First-principles data

Within optB88-vdW//rev-vdW-DF2, the reaction CH3NHC* → CH3NC* + H* on W(110) (remark: not checked against measurements) is found to have a reaction energy with each species adsorbed separately of -0.56 eV. The etch step (*Si)SiH(OH)2 + H(g) → *Si• + SiH2(OH)2(g) (H• breaking the last Si-Si back bond) on mono-H-terminated Si(111), one H per top-layer Si (1.15 nm² surface cell) was studied in HSE06-D3(BJ)//r²SCAN+rVV10 with a CCSD(T) cluster correction (remark: not checked against measurements), where its net reaction energy including product desorption, relative to the separated reactants equals -0.95 eV, its reaction energy from the separated reactants to the adsorbed products, before desorption equals -1.25 eV and its desorption energy of the gaseous reaction product equals 0.30 eV. CH2OH* → CHOH* + H* on the Si-terminated Mo3Si(110) surface was studied in optB88-vdW//rev-vdW-DF2 (remark: not checked against measurements), where its reaction energy with each species adsorbed separately equals 0.58 eV. the reaction RuF5* → RuF4* + F* on Al-terminated RuAl(100) was studied in optB88-vdW//rev-vdW-DF2 (remark: this method puts whole depositions too far uphill), where its reaction energy with each species adsorbed separately equals -1.89 eV.